HSE06 gives C on O's site in BaNiO2 (Cmcm) (remark: further charges may be stable) an ε(-/0) − E_v of 1.34 eV and an E_c − ε(-/0) of 1.34 eV.
r2SCAN+rVV10 predicts that the (001) surface of copper gallium aluminum telluride (Cu2GaAlTe4) (I-4) (top layer Ga (out of CuGa), then 2 Te) has an E_vac − E_F of 4.70 eV.
HSE06 predicts that O-site Cl in B-Nb2O5 (Wyckoff position 8f (0.11, 0.45, 0.97)) (remark: further charges may be stable) has a ZPL energy for hole capture by the 0 charge state of 3.50 eV, a relaxation energy for hole capture in charge state 0 of 0.70 eV, an average phonon energy for hole capture in charge state 0 of 86 meV, a lower limit of the Huang-Rhys parameter for hole capture at q = 0 of 8.2, a classical barrier ΔE_b for non-radiative hole capture in the 0 charge state of 2.77 eV and an emission peak energy for radiative hole capture in charge state 0 of 2.80 eV.
r²SCAN predicts that the (10-10) surface of Ba3LaRu2O9 (P63/mmc) (ending in half a plane of Ba2La2 over O) has a magnetic moment within the atomic spheres of the uppermost Ru atoms of 1.27 μ_B.
r²SCAN gives the (10-14) surface of Y2(SO4)3 (R-3c) (top layer YO2, then O, from the bulk band edges) a VBM depth below vacuum of 7.65 eV.
r2SCAN+rVV10 gives the (110) surface of Ba7SrPd3 (Cm) (ending in BaSr over 2 Ba and, on the other side, ending in Pd over 2 Ba) an average surface energy of 0.48 J/m² and an azimuthally averaged mean surface stress (tensile > 0) of 0.0 N/m.
DD-RSH-CAM gives H in an interstitial position in lithium tantalum oxide (LiTaO3) (Pnma) an ε(-/+) − E_v of 4.69 eV and an E_c − ε(-/+) of 0.74 eV.
r2SCAN with HSE06 band edges gives B-site Be in beta-SnB4O7 (Wyckoff site 4b, x = 0.25, y = 0.82, z = 0.91) (remark: further charges may be stable) an E_ZPL (electron capture, initial charge 0) of 3.78 eV, a lattice relaxation energy for electron capture by the 0 charge state of 1.15 eV, an average vibrational quantum for electron capture by a centre of charge 0 of 86 meV, a lower bound to the Huang-Rhys S factor for electron capture at a centre in charge state 0 of 13.4, a classical electron capture barrier ΔE_b (initial charge 0) of 1.51 eV and a peak emission energy E_em for electron capture at charge 0 (if radiative) of 2.63 eV.
r2SCAN with HSE06 band edges gives Au in an interstitial position in A-type La2O3 (optimal growth conditions for forming the defect) (remark: further charges may be stable) a formation energy ΔE_f with the Fermi level at the center of the bandgap of 4.65 eV.
r²SCAN predicts that the (10-11) surface of C40 VSi2 (P6222) (top layer half a layer of Si, then Si) has a Si surface-atom displacement along the outward normal, referenced to the slab center of -0.11 angstrom.
r2SCAN with HSE06 band edges gives O-site F in Sr2PO3N (Pnma) (4c position, (x, y, z) = (0.5, 0.25, 0.57), growth chemical potentials minimizing the defect's E_form) a charge-state +1 formation energy (E_F at the VB maximum) of -0.80 eV, a charge-state 0 formation energy (E_F at the VB maximum) of 2.65 eV and a charge-state -1 formation energy (E_F at the VB maximum) of 5.51 eV.
r²SCAN gives the (101) surface of scandium indium sulfide (Sc3InS) (Pnma) (top layer 2 Sc, then S) an E_vac − E_F of 3.36 eV.